Calculated properties

Formula & Case & Functional & Remark & Result \\
\hline
2×1-reconstructed Ge(001), otherwise Cl-terminated & reaction Si2H6(g) → Si2H5* + H* (dissociative adsorption) at the two atoms of one dimer (bare Ge and bare Ge), 2.56 nm² cell & r2SCAN+rVV10 & - & R(Si-Ge) in the transition-state geometry, new bond 2.91 Å; R(H-Ge) in the transition-state geometry, new bond 1.65 Å; R(Si-H) in the transition-state geometry, bond broken 1.82 Å; lower bound on ν‡ (imaginary mode, absolute value) 233 cm⁻¹ \\
alpha-quartz germania & pair made of a vacancy on the O sublattice and Cl at the O position (V_O–Cl_O), in the lowest form on its migration path & HSE06 & a rival form or path lies close; not checked against measurements & minimum eigenvalue of the elastic dipole tensor P(q = +1), electron chemical potential at the VBM (positive for a defect that expands the host) -4.1 eV; intermediate principal component of the defect elastic dipole in charge state +1, Fermi energy at the valence-band maximum, positive for a defect that expands the host 0.3 eV; P_1 in the +1 charge state for E_F = E_v (elastic dipole principal values ordered P_1 ≥ P_2 ≥ P_3, positive for dilatation of the crystal) 3.1 eV \\
bare copper(111) & reaction SiMe2(NMe2)2 → C6H17N2Si* + H* (by C-H scission; SiMe2(NMe2)2 = bis(dimethylamino)dimethylsilane), 0.88 nm² cell, gas at 10 Pa & transition-state theory on rev-vdW-DF2//r2SCAN+rVV10 & this method missed its lab check on sticking probabilities; assumes that the H is carried off & log10(r_net / s⁻¹) per site at 150 °C, competing reactions neglected -1.7; log10(r_net / s⁻¹) per site at 250 °C, competing reactions neglected -1.6; log10(r_net / s⁻¹) per site at 350 °C, competing reactions neglected -1.5; log10(r_net / s⁻¹) per site at 450 °C, competing reactions neglected -1.4 \\
amorphous SiO2 with 4.1 OH per nm² & reaction O-H* + MoO2Cl2 → O-MoO2Cl* + HCl at a full inhibitor layer of butanoic acid (bound by nPrCOOH + OH* → C4H7O2* + H2O; 3.4 per nm²), 1.45 nm² cell & ωB97M-V//r2SCAN+rVV10 & not checked against measurements; one patch of a glass that a learned potential made; the separated products may be too high; the slab has a lower form & ΔE, separated reactants → separated products 0.55 eV \\
a-In–Ga–Zn–O with cation ratio In:Ga:Zn = 1:1:4 & O atom (bonded to 1 In and 3 Zn; 3.73 Å from the defect) at interstitial H (charge +1; as a hydroxyl; nearest metals In at 2.5 Å, Zn at 2.5 Å, Zn at 2.5 Å, Zn at 2.7 Å and In at 2.8 Å) & r2SCAN & such values missed their lab check; a learned potential made the glass; includes a lasting rearrangement of the glass & ¹⁷O QCC (C_Q) 2.93 MHz; electric-field-gradient (EFG) asymmetry η 0.18 \\
gas-phase ligand exchange Cu(Me-amd) + Si2H6 → CuH + CH3NC(CH3)N(CH3)SiH2SiH3 & Me-amd: N,N'-dimethylacetamidinate & PW6B95-D3(BJ)//ωB97X-D3(BJ) & not checked against measurements & reaction enthalpy ΔH_r (298 K) -11.4 kJ mol⁻¹ \\
hydroxylated α-Al2O3(0001), with 15.3 bridging OH per nm² & band of the C-C stretch of CH3 bonded to C (one mode per cell) at the reacting site after the step O-H* + Hf(MeCp)2Me(OMe) → O-Hf(MeCp)2(OMe)* + CH4, 1.4 nm² cell & rev-vdW-DF2 & the product may have lower forms & average length of the bonds undergoing the stretching vibration 1.502 Å \\
InGaZnO₄ (amorphous, quench rate = 3 K/ps) & In atom (bonded to 6 O at 2.04 to 2.43 Å), defect-free, quenched sample 5 & LAK on r2SCAN geometries & such values missed their lab check, which had only other elements; a learned potential made the glass & ¹¹⁵In NMR quadrupolar coupling parameter C_Q -288 MHz \\
interstitial-type H defect near the boundary of non-crystalline ZrO₂ on non-crystalline Al₂O₃ & 1.7 Å into the amorphous Al2O3 from interface 1, bonded to 1 O at charge +1, bonded to 1 Al at charge -1 & r2SCAN & one site in one model; the same calculation in HSE06 missed its lab check & Fermi level above the amorphous ZrO₂ VBM at which charge states +1 and -1 have equal formation energy 3.07 eV \\
reaction 4 Zn(C2H5)2(g) + 2 MoOCl3(g) → Mo(s) + MoO2Cl2(g) + 4 Zn(C2H5)Cl(g) + 4 C2H4(g) + 2 H2(g) & - & CCSD(T) with measured sublimation enthalpies & - & enthalpy change of the reaction at 298 K -1.69 eV \\
amorphous In-Ga-Zn oxide (In:Ga:Zn = 2:3:1) & metal with a share of the trapped electrons at an O vacancy (charge 0) & HSE06 on r2SCAN geometries & such values missed their lab check; a learned potential made the glass & magnitude of the ⁷¹Ga quadrupole coupling constant C_Q, averaged over 7 sites where the metal is Ga 20.5 MHz; min abs(C_Q) of ⁷¹Ga for 7 sites with Ga as that atom 5.4 MHz; greatest absolute value of e²qQ/h (C_Q) for ⁷¹Ga among 7 such sites occupied by gallium 41.4 MHz; site-to-site variation (1σ) in the magnitude of the ⁷¹Ga nuclear quadrupole coupling constant C_Q among 7 gallium sites 11.7 MHz \\
Al(CH₃)₂(ads) on (Al,Sc)-terminated Al₃Sc(111) with preadsorbed Al (16.4 nm⁻²) & 1.16 nm² cell & rev-vdW-DF2 & this method missed its lab check on clean surfaces; the surface itself rearranges; the layer rearranges into a lower form than its reference; an adsorbed state may be short-lived & E_form (ref. Al(s), CH₄(g), H₂(g)) 0.79 eV; change in adsorption energy relative to the clean surface (positive = weaker binding) 0.50 eV \\